Calculations on substitutional Pt in Si (charge -1, spin 1/2, about C1 symmetry, nucleus: Si with 4 Si at 2.35 to 2.36 Å, 5.97 Å from the atom with the most spin, mean of 2 alike) with PBEsol on HSE06 geometries (remark: not the lowest state that a search found; the ground state is unsure; the isotropic part lacks core polarization) yield an isotropic ²⁹Si hyperfine coupling a of -38.6 MHz and an axial ²⁹Si hyperfine coupling b (A∥ = a + 2b) of -3.01 MHz.